Simulation summary

rev-vdW-DF2 gives an ordered monolayer of the alcohol C10H5F17O (R-OH → RO* + H*, R = 1H,1H,2H,2H-perfluorodecyl, H* on a surface anion) on pristine (111) face of Cu2O (molecular coverage 2.15 nm⁻², 2 per periodic cell) (remark: not checked against measurements; a non-stoichiometric surface may be more stable; protons moved, so the layer isn't quite the equation's product; includes a rearrangement of the surface) a grafting energy per molecule from the vapour onto the ungrafted surface (favourable when negative) of -1.71 eV and a ΔE_rxn per unit area (vs uncoated surface + gas, negative if exothermic) of -3.7 eV/nm².
BEEF-vdW on rev-vdW-DF2 geometries gives an ordered monolayer of the amine C4H11N (R-NH2 → RNH2*, R = butyl) on clean Cu(100) (molecular coverage 4.51 nm⁻², 2 per periodic cell) (remark: not checked against measurements; not every molecule is bonded to the surface) a grafting energy per molecule from the vapour onto the ungrafted surface (favourable when negative) of -0.68 eV.